First-principles data

With RPBE//r2SCAN+rVV10, we obtain for the ligand transfer F* + BBr3 → Br* + BFBr2, which hands Br to a top La atom (originally bonded to 9 F) on LaF₃ (0001) (1.33 nm² cell) (remark: not checked against measurements) a ΔE_min of the bound states found relative to the separated reactants of -0.77 eV and a ΔE (most strongly bound state found → separated products) of 0.19 eV.
With ωB97M-V//r2SCAN+rVV10, we obtain for the ligand transfer F* + SiCl4 → Cl* + SiFCl3, which hands Cl to a top Zn atom (originally bonded to 5 F) on ZnF₂ (110) (1.65 nm² cell) (remark: not checked against measurements) a ΔE_min of the bound states found relative to the separated reactants of -1.60 eV and a ΔE (most strongly bound state found → separated products) of 0.79 eV.
With RPBE//r2SCAN+rVV10, we obtain for the ligand transfer F* + HBr → Br* + HF, which hands Br to a top Sc atom (originally bonded to 5 F) on fivefold site of ScF₃(100) (1.62 nm² cell) (remark: not checked against measurements) a ΔE_min of the bound states found relative to the separated reactants of -0.51 eV and a ΔE (most strongly bound state found → separated products) of 0.80 eV.
With RPBE//r2SCAN+rVV10, we obtain for the ligand transfer F* + AlH(CH3)2 → H* + AlF(CH3)2, which hands H to a top Al atom (originally bonded to 5 F) on amorphous-state AlF₃ (1.39 nm² cell) (remark: not checked against measurements; one site of one small amorphous model) a ΔE_min of the bound states found relative to the separated reactants of -1.52 eV and a ΔE (most strongly bound state found → separated products) of 1.28 eV.
Calculations on the ligand transfer F* + WCl6 → Cl* + WFCl5, which hands Cl to a top Hf atom (originally bonded to 6 F) on HfF₄ (100) (1.52 nm² cell) with r2SCAN+rVV10 (remark: not checked against measurements) yield a ΔE_min of the bound states found relative to the separated reactants of -1.04 eV and a ΔE (most strongly bound state found → separated products) of 1.02 eV.
With ωB97M-V//r2SCAN+rVV10, we obtain for the ligand transfer F* + BCl3 → Cl* + BFCl2, which hands Cl to a top Ga atom (originally bonded to 3 F and 2 O) on fluorinated (010)-oriented beta-phase Ga₂O₃, fluorine areal density 11.6×10¹⁴ cm⁻² (1.37 nm² cell) (remark: not checked against measurements; the surface is metastable, as it has a lower form) a ΔE_min of the bound states found relative to the separated reactants of -1.95 eV.
Calculations on the ligand transfer F* + Al(C2H5)3 → C2H5* + AlF(C2H5)2, which hands C2H5 to a top Zr atom (originally bonded to 5 F and 3 O) on fluorinated monoclinic ZrO2(-111), with 18.0 F per nm² (1.33 nm² cell) with RPBE//r2SCAN+rVV10 (remark: not checked against measurements; the starting site has a lower form; the surface is metastable, as it has a lower form) yield a ΔE_min of the bound states found relative to the separated reactants of 0.00 eV and a ΔE (most strongly bound state found → separated products) of 0.38 eV.
With rev-vdW-DF2//r2SCAN+rVV10, we obtain for the ligand transfer F* + TiCl4 → Cl* + TiFCl3, which hands Cl to a top Ga atom (originally bonded to 3 N and 3 F) on GaN(0001) with three F for every four top Ga atoms (1.40 nm² cell) (remark: not checked against measurements; the polar slab has an unscreened field) a ΔE_min of the bound states found relative to the separated reactants of -2.76 eV.